DFT results

When the transition state of the gas-phase ligand exchange Pt(acac)2 + Al(CH3)2Cl → Pt(acac)Cl + Al(acac)(CH3)2 (singlet path, step 2 of 2; acac: acetylacetonate) is calculated with ωB97X-D3(BJ), the Pt–O separation for the bond that undergoes scission in the reaction is 2.02 Å, the MBO(Pt–O) for the bond broken during the reaction is 0.47, the Al–Cl separation for the bond that undergoes scission in the reaction is 2.40 Å, the MBO(Al–Cl) for the bond broken during the reaction is 0.55, the distance between the Pt and Cl atoms that become bonded in the reaction is 2.29 Å and the Pt-Cl MBO (bond formed on reaction) is 0.64.

We ran ωB97X-D3(BJ) on the gas-phase oxygen transfer Pt(acac)2 + N2O → PtO(acac)2 + N2 (acac: acetylacetonate) and found that its d(Pt–O) of the new bond in the first product is 1.75 Å, its BO_Mayer(Pt–O) of the new bond in product 1 is 1.73 and its Hirshfeld atomic charge of platinum in product 1 is 0.63 e.